| compound | space group | case | theory | remark | transverse wave speed cT in a polycrystalline solid [km/s] | Debye temperature from elastic constants [K] |
|---|---|---|---|---|---|---|
| Mn₆CO₂ | P3̄1m | external pressure of 10 GPa | PBEsol | - | 3.327 | 526.0 |
| Ag2CdSiSSe3 | Cm | - | PBEsol | - | 1.725 | 200.7 |
| FeCo₂Ir₂ZnGa₂ | Fmm2 | - | MACE-MPA-0 (machine-learned potential) | - | 2.521 | 357.0 |
| VC | P-6m2 | - | HSE06 | - | 5.615 | 890.1 |
| Mg₄CdSnS₆ | P2/m | - | PBEsol | - | 3.357 | 416.9 |
| Hf₃NbC₂Si₂ | P3̄m1 | P3̄m1 ordering, 17% unlike pairs | PET-MAD-S 1.6 (machine-learned potential) | - | 2.990 | 401.2 |
| Np₂Rh₂Sn | P4/mbm | - | PBEsol | - | 1.582 | 196.6 |
| Ni2Co4Al3 | P-3m1 | - | PBEsol | - | 2.636 | 395.3 |
| Cu₃NbSe₃Te | R3m | - | PBEsol | - | 2.062 | 240.4 |
| Cd₂HgZnS₄ | P1 | - | Stillinger-Weber (force field) | - | 2.441 | 282.6 |
| Sc₄Pd₄SnPb | P4/mnc | - | MACE-MPA-0 (machine-learned potential) | - | 2.105 | 260.0 |
| HfTiO₄ | Pm | - | PBEsol | - | 3.492 | 537.4 |
| Cu₂CdGeSeS₃ | P1 | P1 ordering, 50% unlike pairs | MACE-MPA-0 (machine-learned potential) | - | 2.152 | 259.6 |
| TiCoGe | P63mc | - | r2SCAN | - | 3.174 | 440.3 |
| Sc₅Co₄Pb | P4/mmm | - | PBEsol | - | 2.462 | 322.4 |
| Ta2W2Co | I4/mmm | on the lattice of Ta2W2Ru | PBEsol | - | 2.277 | 301.8 |
| Mo₂FeGaN | P4/mmm | - | r2SCAN | - | 3.632 | 517.0 |
| Ta₂Pt₉Ni | P4/mmm | - | PBEsol | - | 2.314 | 313.5 |
| Rb₄ZrTiAs₄ | I222 | - | PBEsol | - | 1.443 | 148.1 |
| Ga₂SeS | Cm | - | r2SCAN+D3(BJ) | - | 1.947 | 225.2 |
| Th₂NAsO | P1 | - | MACE-MPA-0+D3(BJ) (machine-learned potential) | - | 2.617 | 322.5 |
| TiCrSb | Pnma | - | r2SCAN | doubtful | 2.612 | 329.3 |
| Sc4SiPS2 | Cmme | - | PET-OMat-S (machine-learned potential) | - | 4.221 | 524.3 |
| Ti₂Co₂SiGe | Pm | Pm ordering, 58% unlike pairs | PET-OMat-S (machine-learned potential) | - | 3.603 | 502.8 |
| Cu₃AgO₄ | Cmmm | - | MACE-MPA-0 (machine-learned potential) | - | 1.803 | 265.7 |
| HfTi₂Cr₂N₅ | R3m | R3m ordering, 30% unlike pairs | MACE-MPA-0 (machine-learned potential) | not the ground state | 3.860 | 603.0 |
| Sr2AuBiO6 | C2/m | - | PBEsol | - | 2.058 | 279.4 |
| Fe₅BSi₂ | I4/mcm | - | PBEsol | - | 4.107 | 630.5 |
| Y₂InAlN₄ | C2/m | - | PBEsol | - | 3.768 | 541.4 |
| Au₅NiSb | P4/mmm | - | r2SCAN | doubtful | 1.216 | 154.7 |
| MgLaIrGe₂ | F222 | F222 atomic arrangement | MACE-MPA-0 (machine-learned potential) | - | 2.392 | 292.0 |
| MgCd2Zn2O5 | C222 | - | MACE-MPA-0 (machine-learned potential) | - | 2.333 | 324.7 |